{"compound": "bare wurtzite ZnO(10-10) surface", "system": "surface Zn atom (bonded to 3 O, and to O of the adsorbate; level with the adsorbate-free surface's top heavy atom; one of 4 alike) beside the adsorbed product of the step Ti(OiPr)4 → Ti(OiPr)3* + OiPr*, adsorbed at an areal density of 0.75/nm²", "method": "HSE06 ΔSCF on r²SCAN+rVV10 geometries", "remark": "its lab check passed, but had no case like this; its calibration, in a metal, may not carry over; the product may have lower forms", "Zn 2p3/2 core ionization energy (relative to the vacuum level of the surface with no adsorbate, calibrated using one experimental peak) [eV]": 1026.34}